We ran PW91 on a 2D slab of PtPdSe2S2 (+1.5% uniaxial strain along the shortest lattice vector) (remark: doubtful) and found that its electron affinity is 4.59 eV.
We ran r2SCAN on a 2D slab of ordered MoSe0.5Te1.5 (+0.5% uniaxial strain along the shortest lattice vector) (remark: doubtful) and found that its electron affinity is 4.07 eV.
When a 2D slab of bismuth oxyiodide (ε = +3% along the shortest lattice translation, zero transverse strain) is calculated with PBE, the electron affinity is 5.04 eV.
We ran r2SCAN on a sheet of Mo2SeS3 (-1.6% biaxial strain in its plane) (remark: doubtful) and found that its electron affinity is 3.74 eV.
We ran RPBE on a 2D slab of NaSbSeTe (+2.4% uniaxial strain along the shortest lattice vector) and found that its electron affinity is 4.40 eV.
We ran r2SCAN on a 2D slab of GeBi2Te4 (biaxial in-plane strain ε = +0.5%) (remark: doubtful) and found that its electron affinity is 4.10 eV.
We ran PBE on a 2D slab of PtSSe (remark: doubtful) and found that its electron affinity is 4.82 eV.
We ran MS2 on a 2D slab of ordered In0.5Ga0.5Se (remark: doubtful) and found that its electron affinity is 4.28 eV.